When orthorhombic Cd3 Cu2 Rb10 Sb2 Sn3 (Cmcm) is calculated with r²SCAN, the enthalpy of formation is -0.3 eV/atom. We ran r2SCAN+rVV10 on monoclinic Ga1 In3 S3 Se1 (Pm) and found that its enthalpy of formation is -0.7 eV/atom. When hexagonal Na1 P1 Pb1 (P63mc) is calculated with rev-vdW-DF2, the enthalpy of formation is -0.2 eV/atom. When trigonal Ca6 N14 Ta5 Ti3 (P-3m1) is calculated with r²SCAN, the enthalpy of formation is -1.5 eV/atom. We ran r²SCAN on TlMn4O8 (Cm) and found that its enthalpy of formation is -1.9 eV/atom. We ran r²SCAN on monoclinic La1 Na1 O6 Pt2 (P21/m) and found that its enthalpy of formation is -1.6 eV/atom. When monoclinic Bi1 O12 Sm1 V2 W2 (P21) is calculated with r2SCAN+U, the enthalpy of formation is -2.5 eV/atom. When cubic In9 O8 (Fm-3m) is calculated with r²SCAN, the enthalpy of formation is -1.3 eV/atom. When Mg3WO2(OH)2S2 (P3m1) is calculated with r2SCAN+rVV10, the enthalpy of formation is -2.0 eV/atom. When tetragonal Ba2 Ga1 Li1 P2 S1 (I-4m2) is calculated with r²SCAN, the enthalpy of formation is -1.3 eV/atom. When trigonal ordered Na0.5Li0.5Cl (P3m1) is calculated with r²SCAN, the enthalpy of formation is -2.0 eV/atom. We ran HSE on monoclinic Ca3 Lu2 Mo3 O20 Ta2 (C2/c) and found that its enthalpy of formation is -2.9 eV/atom. When trigonal O18 Ru2 Sb4 Sr3 (P-31m) is calculated with r²SCAN, the enthalpy of formation is -1.9 eV/atom. We ran r2SCAN+rVV10 on orthorhombic Ca3 Pb1 Te4 (Pmmm) and found that its enthalpy of formation is -1.6 eV/atom. When TaNbWMo (F-43m) is calculated with r²SCAN, the enthalpy of formation is -0.1 eV/atom. When rhombohedral In1 K3 Sb10 Sn6 Zn7 (R3c) is calculated with HSE, the enthalpy of formation is -0.2 eV/atom. When monoclinic Cs3 Cu1 O3 (P21/c) is calculated with r2SCAN+U, the enthalpy of formation is -1.1 eV/atom. We ran r²SCAN on triclinic K1 P3 (P1) (spin-paired calculation) and found that its enthalpy of formation is -0.4 eV/atom. When rhombohedral Cs1 Lu1 O12 Pr2 Re2 (R-3) is calculated with r2SCAN0, the enthalpy of formation is -2.6 eV/atom. When Cu2ZnTi2Ta2O12 (Pnnn) is calculated with r2SCAN+U, the enthalpy of formation is -2.6 eV/atom. We ran r2SCAN+rVV10 on Hg2Zn5Se5 (Pm) and found that its enthalpy of formation is -0.7 eV/atom. We ran r²SCAN on cubic Au3 Bi4 Lu3 (I-43d) and found that its enthalpy of formation is -0.6 eV/atom. When monoclinic Hf1 Li2 Ni1 O4 (P2/c) is calculated with r2SCAN+U, the enthalpy of formation is -2.6 eV/atom. When tetragonal Co1 Ga8 Ni1 (I4/mmm) is calculated with r²SCAN, the enthalpy of formation is -0.1 eV/atom. When monoclinic Cu1 Li3 S8 (P21/c) is calculated with r²SCAN, the enthalpy of formation is -0.5 eV/atom. We ran HSE06+D3 on monoclinic CH2 (polythene) (P21/m) and found that its enthalpy of formation is -0.2 eV/atom. When orthorhombic O4 Ti1 V2 (Pnma) is calculated with r2SCAN+U, the enthalpy of formation is -2.6 eV/atom. We ran r2SCAN+rVV10 on chalcopyrite magnesium silicon nitride and found that its enthalpy of formation is -1.4 eV/atom. When orthorhombic As1 Ga2 Hf1 Ir3 Li2 Ta2 (Imm2) is calculated with HSE, the enthalpy of formation is -0.8 eV/atom. We ran r2SCAN+rVV10 on W3BS8 (Pmc21) and found that its enthalpy of formation is -0.8 eV/atom. We ran r²SCAN on tetragonal Ta8 W1 (I4/mmm) and found that its enthalpy of formation is 0.0 eV/atom. When TlSnF6 (R-3) is calculated with r²SCAN, the enthalpy of formation is -2.4 eV/atom.